Simulation summary

orthorhombic As4BaFe4Na (Cmmm) was studied in DFT-r2SCAN, where its n(Ba 5p) per atom summed over filled states equals 6.0, its EF-referenced center of mass of the occupied Ba 5p partial DOS equals -14.05 eV, its n(Fe 3d) per atom summed over filled states equals 6.6, its EF-referenced center of mass of the occupied Fe 3d partial DOS equals -3.34 eV, its n(As 4s) per atom summed over filled states equals 1.7 and its EF-referenced center of mass of the occupied As 4s partial DOS equals -11.46 eV.

rock-salt EuTe (Fm-3m) was studied in r2SCAN+rVV10, where its n(Eu 5d) per atom summed over filled states equals 1.4, its n(Eu 4f) per atom summed over filled states equals 6.9, its EF-referenced center of mass of the occupied Eu 4f partial DOS equals -0.30 eV, its n(Te 5s) per atom summed over filled states equals 1.6, its EF-referenced center of mass of the occupied Te 5s partial DOS equals -11.62 eV and its n(Te 5p) per atom summed over filled states equals 4.5.

tetragonal As3Cd4Cs (P4/mmm) was studied in r2SCAN+rVV10, where its n(Cs 5p) per atom summed over filled states equals 6.0, its DOS-weighted average of E − E_VBM over occupied Cs 5p states equals -9.19 eV, its n(Cd 4d) per atom summed over filled states equals 10, its DOS-weighted average of E − E_VBM over occupied Cd 4d states equals -9.01 eV, its n(As 4s) per atom summed over filled states equals 1.9 and its DOS-weighted average of E − E_VBM over occupied As 4s states equals -10.58 eV.

Within r2SCAN+rVV10, monoclinic AgMnTe4 (C2/m) is found to have a n(Ag 4d) per atom summed over filled states of 9.8, an EF-referenced center of mass of the occupied Ag 4d partial DOS of -5.00 eV, a n(Mn 3d) per atom summed over filled states of 5.5, an EF-referenced center of mass of the occupied Mn 3d partial DOS of -3.47 eV, a n(Te 5s) per atom summed over filled states of 1.9 and an EF-referenced center of mass of the occupied Te 5s partial DOS of -11.54 eV.

HfCu9In2 (R-3m) was studied in DFT-r2SCAN, where its n(Hf 5d) per atom summed over filled states equals 3.1, its EF-referenced center of mass of the occupied Hf 5d partial DOS equals -2.56 eV, its n(Cu 3d) per atom summed over filled states equals 9.7, its EF-referenced center of mass of the occupied Cu 3d partial DOS equals -3.19 eV, its n(In 5s) per atom summed over filled states equals 1.2 and its EF-referenced center of mass of the occupied In 5s partial DOS equals -6.04 eV.

tetragonal Co2NiRh (I4/mmm) was studied in DFT-r2SCAN, where its n(Co 3d) per atom summed over filled states equals 7.6, its EF-referenced center of mass of the occupied Co 3d partial DOS equals -3.09 eV, its n(Ni 3d) per atom summed over filled states equals 8.8, its EF-referenced center of mass of the occupied Ni 3d partial DOS equals -2.24 eV, its n(Rh 4d) per atom summed over filled states equals 8.4 and its EF-referenced center of mass of the occupied Rh 4d partial DOS equals -3.21 eV.

orthorhombic Ga3LaZr (Cmcm) was studied in DFT-r2SCAN, where its n(La 5d) per atom summed over filled states equals 2.1, its EF-referenced center of mass of the occupied La 5d partial DOS equals -1.98 eV, its n(La 4f) per atom summed over filled states equals 0.1, its EF-referenced center of mass of the occupied La 4f partial DOS equals -1.54 eV, its n(Zr 4d) per atom summed over filled states equals 2.9 and its EF-referenced center of mass of the occupied Zr 4d partial DOS equals -1.45 eV.

Within r2SCAN+U, orthorhombic BNi2O4 (Pnma) is found to have a n(Ni 3d) per atom summed over filled states of 8.1, a DOS-weighted average of E − E_VBM over occupied Ni 3d states of -3.00 eV, a n(B 2p) per atom summed over filled states of 1.0, a DOS-weighted average of E − E_VBM over occupied B 2p states of -5.43 eV, a n(O 2p) per atom summed over filled states of 5.0 and a DOS-weighted average of E − E_VBM over occupied O 2p states of -3.80 eV.

monoclinic C14H15NO2S2 (P21) was studied in r2SCAN+rVV10, where its n(N 2p) per atom summed over filled states equals 3.9, its DOS-weighted average of E − E_VBM over occupied N 2p states equals -3.09 eV, its n(S 3p) per atom summed over filled states equals 2.2 and its DOS-weighted average of E − E_VBM over occupied S 3p states equals -6.05 eV.

rhombohedral CsMo6Te7 (R-3) was studied in r2SCAN+rVV10, where its n(Cs 5p) per atom summed over filled states equals 6.0, its EF-referenced center of mass of the occupied Cs 5p partial DOS equals -9.08 eV, its n(Mo 4d) per atom summed over filled states equals 5.3, its EF-referenced center of mass of the occupied Mo 4d partial DOS equals -2.47 eV, its n(Te 5s) per atom summed over filled states equals 1.8 and its EF-referenced center of mass of the occupied Te 5s partial DOS equals -11.39 eV.

Ag3Zn2F8 (C2/m) was studied in DFT-r2SCAN, where its n(Ag 4d) per atom summed over filled states equals 9.7, its DOS-weighted average of E − E_VBM over occupied Ag 4d states equals -2.10 eV, its n(Zn 3d) per atom summed over filled states equals 10, its DOS-weighted average of E − E_VBM over occupied Zn 3d states equals -4.24 eV, its n(F 2p) per atom summed over filled states equals 5.7 and its DOS-weighted average of E − E_VBM over occupied F 2p states equals -3.85 eV.

Within DFT-r2SCAN, tetragonal Fe4GaRh2Si (P-4m2) is found to have a n(Fe 3d) per atom summed over filled states of 6.8, an EF-referenced center of mass of the occupied Fe 3d partial DOS of -2.61 eV, a n(Rh 4d) per atom summed over filled states of 8.4, an EF-referenced center of mass of the occupied Rh 4d partial DOS of -3.42 eV, a n(Ga 4s) per atom summed over filled states of 1.2 and an EF-referenced center of mass of the occupied Ga 4s partial DOS of -7.82 eV.

Within r2SCAN+rVV10, monoclinic (H3O)2C2O2N8 (C2/m) is found to have a n(C 2p) per atom summed over filled states of 2.1, a DOS-weighted average of E − E_VBM over occupied C 2p states of -5.81 eV, a n(H 1s) per atom summed over filled states of 0.4, a DOS-weighted average of E − E_VBM over occupied H 1s states of -8.93 eV, a n(O 2p) per atom summed over filled states of 4.8 and a DOS-weighted average of E − E_VBM over occupied O 2p states of -4.75 eV.

Within r2SCAN+rVV10, trigonal Bi2SbTe3 (P-3m1) is found to have a n(Sb 5p) per atom summed over filled states of 2.8, a n(Te 5s) per atom summed over filled states of 1.9, an EF-referenced center of mass of the occupied Te 5s partial DOS of -11.51 eV, a n(Te 5p) per atom summed over filled states of 4.3 and an EF-referenced center of mass of the occupied Te 5p partial DOS of -3.02 eV.

Rb2AsF5 (Cmcm) was studied in DFT-r2SCAN, where its n(Rb 4p) per atom summed over filled states equals 6.0, its DOS-weighted average of E − E_VBM over occupied Rb 4p states equals -8.50 eV, its n(As 4s) per atom summed over filled states equals 1.6, its DOS-weighted average of E − E_VBM over occupied As 4s states equals -6.69 eV, its n(As 4p) per atom summed over filled states equals 1.4 and its DOS-weighted average of E − E_VBM over occupied As 4p states equals -4.34 eV.

hexagonal MoPd3Pt3 (P63/m) was studied in DFT-r2SCAN, where its n(Mo 4d) per atom summed over filled states equals 5.0, its EF-referenced center of mass of the occupied Mo 4d partial DOS equals -3.35 eV, its n(Pd 4d) per atom summed over filled states equals 9.3, its EF-referenced center of mass of the occupied Pd 4d partial DOS equals -2.85 eV, its n(Pt 5d) per atom summed over filled states equals 8.9 and its EF-referenced center of mass of the occupied Pt 5d partial DOS equals -3.69 eV.